According to SevenNet-l3i5 (machine-learned potential), MnCo4Ni3 [P-4m2] (uniaxially strained by -1% along [001]) has an elastic strain energy of 0.535 meV/atom and a σ_uniaxial (tensile > 0) of -1.521 GPa.

At the DFT-PBE level, MoSiC2 [P3m1] (+0.8% equibiaxial strain in (0001)) (remark: without LO-TO splitting) shows a highest optical phonon frequency at Γ of 740 cm^-1.

At the DFT-r2SCAN level, YIn4N5 [C2/m] shows an average volume per atom of 13.0 Å3/atom.

At the PET-OMAD-S (machine-learned potential) level, ordered Ta0.5Nb0.5P [Pm] shows a ΔHf of -0.43 eV atom⁻¹.

According to SevenNet-l3i5 (machine-learned potential), MgZnIn4O8 [F-43m] (remark: without LO-TO splitting) has a highest optical phonon frequency at Γ of 559 cm^-1.

According to PBE+D3(BJ), NbWSe4 [P-6m2] (+2.4% equibiaxial strain in (0001)) has an average DOS within approximately ±0.2 eV of the Fermi level of 0.479 states/eV per atom, an elastic strain energy of 14.50 meV/atom and a mean in-plane normal stress in the tension-positive convention of 4.709 GPa.

According to DFT-PBE, NbNiAl2 [I4/mmm] has a crystallographic density Dx of 5.819 g/cm3, a nearest-neighbor distance averaged over all atoms of 2.675 angstrom, an a-axis length of 4.488 angstrom, a lattice parameter c of 5.825 angstrom and an average distance from the Nb site to its 8 nearest neighbors of 2.675 angstrom.

According to DFT-PBE, Zn3SeTe2 [Imm2] (remark: without LO-TO splitting) has a highest optical phonon frequency at Γ of 198 cm^-1.

At the rVV10 level, GeMo3C3Sn [P3m1] shows an average volume per atom of 16.9 Å3/atom.

According to PET-MAD-S 1.6 (machine-learned potential), ordered Si0.5Ge0.375Sn0.125 [P3m1] has a ΔHf of 0.07 eV atom⁻¹.

At the DFT-PBEsol level, ordered Mg0.5Zn0.5O [Cm] (-1% equibiaxial strain in (010)) (remark: doubtful) shows a harmonic mean of the directional hole effective masses of 0.896 m₀.

At the PET-OMat-S (machine-learned potential) level, delta-TiCu [P4/mmm] (+3.6% uniaxial strain along [100], other dimensions held) (remark: without LO-TO splitting) shows a highest optical phonon frequency at Γ of 193 cm^-1.

According to DFT-PBEsol, InAlN2 [R3m] has an electron band mass of 0.13 m₀.

According to DFT-PBEsol, a two-dimensional structure of TaS2 (tantalum disulfide) has an average DOS within approximately ±0.2 eV of the Fermi level of 0.487 states/eV per atom and an average in-plane Young's modulus Y2D of 101.5 N/m.

According to DFT-PBEsol, ordered CaSe0.5Te0.5 [R3m] has an average volume per atom of 38.4 Å3/atom.

According to HSE06@PBE, ordered W0.5Mo0.5O3 [Pmm2] ((010) biaxial strain, ε∥ = +2%, ε⊥ = 0) has a theoretical band gap of 1.81 eV.